The reaction O-H* + MoCl5 → O-MoCl4* + HCl at a full inhibitor layer of trimethoxy(propyl)silane (bound by Si(nPr)(OMe)3 + H* → SiC5H13O2* + CH4O; 2.8 per nm²) on a-SiO2 (4.1 OH/nm²) (1.45 nm² surface unit cell, gas-phase pressure of 10 Pa) was studied in transition-state theory on optB88-vdW//r2SCAN+rVV10 (remark: not checked against measurements; a higher saddle may lie on the way; one patch of a glass that a learned potential made; the slab has a lower form; with estimated vibrations), where its log10(net TOF / s⁻¹) at 250 °C, without competing reactions equals -23.7, its log10(net TOF / s⁻¹) at 400 °C, without competing reactions equals -18.5 and its log10(net TOF / s⁻¹) at 550 °C, without competing reactions equals -15.2.